Calculated properties

When Cr at the (10-11)[1-210] symmetric tilt grain boundary in hcp Ru (one solute atom per 0.66 nm²) is calculated with r2SCAN (remark: this method missed its lab check), the segregation energy at the most stable site, relative to a substitutional site in bulk Ru (negative = favorable segregation) is -0.22 eV.
When interstitial B in zinc-blende GaAs (space group F-43m) (charge -1, no free-carrier scattering, 1e20 defects/cm³) is calculated with HSE06 (partly with r²SCAN force constants) + T-matrix and Boltzmann transport (remark: the same calculation in r2SCAN missed its lab check on dopants that give free carriers; the defect's scattering is probably a little low; from a small supercell, whose images affect the defect strongly), the avg. phonon-defect scattering rate (ΔIFC only, f = 0.5 THz) is 0.23 ns⁻¹, the avg. phonon-defect scattering rate (ΔIFC only, f = 1 THz) is 6.1 ns⁻¹, the avg. phonon-defect scattering rate (ΔIFC only, f = 1.5 THz) is 72 ns⁻¹, the avg. phonon-defect scattering rate (ΔIFC only, f = 2 THz) is 110 ns⁻¹, the avg. phonon-defect scattering rate (ΔIFC only, f = 3 THz) is 120 ns⁻¹ and the avg. phonon-defect scattering rate (ΔIFC only, f = 4 THz) is 100 ns⁻¹.
We ran PBEsol on the band of the antisymmetric Hf-Cl stretch of Cl bonded to Hf (2 modes per cell) at the reacting site after the step O-H* + HfCl4 → O-HfCl3* + HCl on β-Si3N4(0001) surface terminated with 6.0 OH and 6.0 NH per nm² (1.5 nm² surface cell) (remark: the product may have lower forms) and found that its average length of the stretching bonds is 2.305 Å.
When an O atom (bonded to 4 In at 2.14 to 2.33 Å) in non-crystalline In2O3 (non-defective cell, melt-quench realization 5) is calculated with r2SCAN (remark: such values missed their lab check; a learned potential made the glass), the ¹⁷O quadrupolar coupling constant C_Q is -1.85 MHz and the EFG asymmetry parameter η is 0.33.